First-principles data

Formula; Symmetry; Case; Method; Remark; Average DOS within approximately ±0.4 eV of the Fermi level [states/eV per atom]
La4Ni3Pb4; R3; Sr substituting for La (7-fold site), 1 in 12; vdW-DF-cx; -; 0.756
tetragonal Sc8Ta; I4/mmm; -; HSE06; -; 0.972
Nb3V2CN4; P3m1; neutral Nb vacancy (site 3 of 3), 40-atom cell; PBEsol; -; 0.358
monoclinic MoAl4; Cm; Sn_{Al} (site 6 of 7), site fraction 1/24; HSE06; -; 0.191
monoclinic Sc4BiS2; P2_1/m; Bi_{Sc} (q = 0) (4-fold site), periodic cell with 28 atoms; PBEsol; -; 0.584
TiMo2NbSe8; Pmm2; P substituting for Se (next to 1 Mo and 2 Ti), 1 in 16; rev-vdW-DF2; -; 0.487
orthorhombic Cu2GeSe3; Imm2; -; r2SCAN+SOC; -; 0.172
monoclinic ZrCu7Al5; Cm; Zr_{Al} (q = 0) (next to 5 Al, 8 Cu and 1 Zr), periodic cell with 26 atoms; r2SCAN+SOC; -; 0.325
tetragonal Mg2Hf2Ti; I4/mmm; -; HSE06; -; 0.562
Mg2NbIn; P4/mmm; -; HSE06; -; 0.283
tetragonal Nb5Ru; P4/mmm; V_{Ru} (q = 0), periodic cell with 24 atoms; SCAN; -; 0.955
Hf2Ni12P7; P-6; Ta substituting for Hf (15-fold site), 1 in 4; PBEsol; -; 0.468
Ti4AuAg; P4/mmm; -; r²SCAN; -; 0.689
Y8Bi3SbTe4; R-3m; neutral B interstitial, 32-atom cell; r²SCAN; -; 0.385
rhombohedral Nb4GaC2; R-3m; Ga_{C} (q = 0), periodic cell with 28 atoms; HSE06; -; 0.366
PtPd3Sb; C2/m; -; HSE06; doubtful: this method may have relaxed the cell to another structure than the given one; 0.351